Q: What does rev-vdW-DF2//r²SCAN+rVV10 give for the reaction HF(g) → F(surface) + 1/2 H2(g) on F adsorbed on clean Pd(111), coverage 22.9 nm⁻² (0.79 nm² cell) (remark: r2SCAN+rVV10 missed its lab check; a rebuilt layer, which a real surface needn't reach; r2SCAN+rVV10's magnetism here may be an artefact)?
A: The mean energy of reaction for building up this coverage from zero is 0.85 eV.

Task: estimate the rev-vdW-DF2//r²SCAN+rVV10 result for the reaction O(g) → O(surface) on Ge(100)-(2×1):H (one H per dimer atom) with 6.3 O per nm² adsorbed (1.28 nm² cell) (remark: r2SCAN+rVV10 missed its lab check on metals; a rebuilt layer, which a real surface needn't reach).
Answer: mean energy of reaction for building up this coverage from zero -5.70 eV

Q: What does r²SCAN+rVV10 give for the reaction O(surface) + 2 HCl(g) → 2 Cl(surface) + H2O(g) on initially bare α-MoO3(010), after replacing 0.8 O per nm² by 2 Cl each (1.29 nm² cell) (remark: not checked against measurements; a rebuilt layer, which a real surface needn't reach; the slab may be too thin)?
A: The mean energy of reaction for building up this coverage from zero is 0.54 eV.

Task: estimate the HSE06//r²SCAN+rVV10 result for the reaction 1/2 N2(g) → N(surface) on N-adsorbed Si(100) (θ = 6.8 N/nm², clean starting surface: p(2×2), buckled dimers) (1.18 nm² cell) (remark: r2SCAN+rVV10 missed its lab check on metals; a rebuilt layer, which a real surface needn't reach).
Answer: mean energy of reaction for building up this coverage from zero -1.21 eV and mean reaction energy between 3.4 nm⁻² and this coverage -1.20 eV

Q: What does RPBE//r²SCAN+rVV10 give for the reaction HF(g) → HF(surface, split or whole) on diamond(100)-(2×1):H (one H on each dimer atom) with 1.0 HF/nm² adsorbed (1.01 nm² cell) (remark: r2SCAN+rVV10 missed its lab check on metals; a rebuilt layer, which a real surface needn't reach)?
A: The mean energy of reaction for building up this coverage from zero is 1.69 eV.

Task: estimate the r²SCAN+rVV10 result for the reaction F(g) → F(surface) on F adsorbed on clean Ru(10-10), coverage 17.4 nm⁻² (0.92 nm² cell) (remark: this method missed its lab check; a rebuilt layer, which a real surface needn't reach; its electronic state is in doubt; r2SCAN+rVV10's magnetism here may be an artefact).
Answer: mean energy of reaction for building up this coverage from zero -3.87 eV

Task: estimate the r²SCAN+rVV10 result for the reaction I(g) → I(surface) on I adsorbed on clean W(110), coverage 1.2 nm⁻² (0.85 nm² cell) (remark: this method missed its lab check).
Answer: mean energy of reaction for building up this coverage from zero -3.80 eV

Q: What does rev-vdW-DF2//r²SCAN+rVV10 give for the reaction HF(g) → F(surface) + 1/2 H2(g) on initially bare 4H-SiC(11-20) after adsorption of 11.2 F per nm² (1.07 nm² cell) (remark: r2SCAN+rVV10 missed its lab check on metals; a rebuilt layer, which a real surface needn't reach)?
A: The mean energy of reaction for building up this coverage from zero is -1.66 eV.

Q: What does RPBE//r²SCAN+rVV10 give for the reaction HF(g) → HF(surface, split or whole) on initially bare tetragonal SrTiO3(001), TiO2-ended, after adsorbing 14.9 HF per nm² (1.21 nm² cell) (remark: not checked against measurements; a rebuilt layer, which a real surface needn't reach)?
A: The mean energy of reaction for building up this coverage from zero is -1.06 eV and the mean reaction energy between 9.9 nm⁻² and this coverage is -0.83 eV.

Q: What does RPBE//r²SCAN+rVV10 give for the reaction HCl(g) → HCl(surface, split or whole) on NH<sub>2</sub>/NH<sub>3</sub>-terminated GaN(0001) (3:1, one ligand on every top Ga) after HCl adsorption at 7.6 nm⁻² (1.05 nm² cell) (remark: not checked against measurements; a rebuilt layer, which a real surface needn't reach; the polar slab has an unscreened field)?
A: The mean energy of reaction for building up this coverage from zero is -1.05 eV and the mean reaction energy between 5.7 nm⁻² and this coverage is -0.74 eV.

Task: estimate the r²SCAN+rVV10 result for the reaction 1/2 Br2(g) → Br(surface) on initially unpassivated ZrN(100) with bromine adsorbed to an areal density of 7.2 atoms/nm² (0.84 nm² cell) (remark: not checked against measurements).
Answer: mean energy of reaction for building up this coverage from zero -2.72 eV and mean reaction energy between 4.8 nm⁻² and this coverage -2.24 eV

Q: What does r²SCAN+rVV10 give for the reaction O(surface) + F2(g) → 2 F(surface) + 1/2 O2(g) on rearranged form of fluorinated α-Al2O3(1-102), with terminal F and bridging F, after replacing 1.6 O per nm² by 2 F each (1.22 nm² cell) (remark: not checked against measurements; a rebuilt layer, which a real surface needn't reach)?
A: The mean energy of reaction for building up this coverage from zero is -5.05 eV.

Q: What does RPBE//r²SCAN+rVV10 give for the reaction H2S(g) → S(surface) + H2(g) on S adsorbed on clean Ag(111), coverage 10.4 nm⁻² (0.86 nm² cell) (remark: r2SCAN+rVV10 missed its lab check; a rebuilt layer, which a real surface needn't reach)?
A: The mean energy of reaction for building up this coverage from zero is 0.08 eV.

Q: What does (RPA+rSE)@PBEsol//r²SCAN+rVV10 give for the reaction HF(g) → HF(surface, split or whole) on reconstructed clean β-Si<sub>3</sub>N<sub>4</sub>(0001) surface after adsorption of 4.7 HF molecules per nm² (1.50 nm² cell) (remark: not checked against measurements; a rebuilt layer, which a real surface needn't reach; its edge-sharing tetrahedra may be unusually reactive)?
A: The mean energy of reaction for building up this coverage from zero is -3.96 eV.

Q: What does r²SCAN+rVV10 give for the reaction 1/2 S2(g) → S(surface) on initially bare Al(100), after adsorbing 3.1 S per nm² (1.27 nm² cell) (remark: this method missed its lab check; a rebuilt layer, which a real surface needn't reach)?
A: The mean energy of reaction for building up this coverage from zero is -2.69 eV and the mean reaction energy between 0.8 nm⁻² and this coverage is -2.78 eV.

Task: estimate the HSE06//r²SCAN+rVV10 result for the reaction O(surface) + Cl2(g) → 2 Cl(surface) + 1/2 O2(g) on initially bare (111) surface of Cu<sub>2</sub>O after replacing 4.8 O per nm² with 2 Cl each (1.24 nm² cell) (remark: not checked against measurements; a rebuilt layer, which a real surface needn't reach).
Answer: mean energy of reaction for building up this coverage from zero -1.67 eV